Computed values

compound	space group	system	experimental value	method	remark	result
rhombohedral CaSb₂Te₄	R3̄m	-	-	r²SCAN+rVV10	-	shear modulus G 20 GPa; Young's modulus (Y) 50 GPa
tetragonal KMn₃N	P4/mmm	-	-	DFT-r2SCAN	-	largest atom-resolved magnetic moment 3.65 Bohr magnetons; saturation magnetic polarisation Js 0.60 T; magnitude of the spin polarization at the Fermi level 21 %; energy by which FM order is favored over the best competing order -88 meV per magnetic atom
hexagonal CaCu₂	P6₃/mmc	-	-	DFT-r2SCAN	-	bulk modulus 67 GPa
GeSi2	P-3m1	-	-	r²SCAN+rVV10	-	atomic volume 20.8 Å³/atom
rhombohedral Ca₂Cu₃Zn₈Al₆	R3̄m	-	-	DFT-PBEsol	-	bulk modulus 89 GPa
Ge2As3P	Cm	temperature: 900, bands: hse06, carriers: holes, doping: 19	-	strained cells' stresses (r²SCAN+rVV10)	-	P-wave modulus (AMSET input) 70 GPa
rhombohedral NiMnO₂	R3̄m	temperature: 300, grain: 20	-	Boltzmann equation in the hybrid HSE06	without scattering by spins	average lattice thermal conductivity at 300 K from the Boltzmann transport equation (HSE06) 16.48 W/m·K; lattice contribution to the thermal conductivity at 300 K, minimized over direction (Boltzmann equation, HSE06 hybrid functional) 15.78 W/m·K; lattice thermal conductivity anisotropy ratio κ_max/κ_min at 300 K (BTE, HSE06) 1.13; HSE06 mean lattice thermal conductivity κ_lat at 300 K including boundary scattering in 20 nm grains 6.5 W/m·K
monoclinic Cs₂BiSb	P2₁/c	-	-	DFT-HSE06	-	κL along a at 300 K (HSE06, BTE) 0.25 W/m·K; HSE06-BTE κl ∥ b at 300 K 0.40 W/m·K; HSE06 lattice thermal conductivity κ_lat in the c direction at 300 K from the phonon Boltzmann equation 0.25 W/m·K; κ-weighted median phonon MFP (HSE06, BTE, 300 K) 9.7 nm; isotopically pure mean κL at 300 K (HSE06, BTE) 0.29 W/m·K; Γ_4ph/Γ_total of heat-carrying modes (300 K, BTE, HSE06) 13.5 %
tetragonal InPS₄	I4̄	-	density 3.177 g/cm³ (tetragonal, calculated from X-ray cell)	DFT-r2SCAN	-	density 3.04 g/cm³; formation energy ΔEcp relative to the most competing phases -7 meV/atom; E_coh 3.43 eV per atom
monoclinic CuAuGa₂Te₄	Pc	temperature: 900, bands: hse06, carriers: holes, doping: 19	-	strained cells' stresses (r²SCAN)	-	P-wave modulus (AMSET input) 87 GPa
InAl4As5	P21	(301) surface	-	r²SCAN+rVV10	-	surface energy σ 0.84 J m-2
triclinic (C₂H₆)(CH₄)(HCl)₂(PBrF₂)	P1̄	-	-	r²SCAN+rVV10	-	total magnetic moment per atom 0.00 μB/atom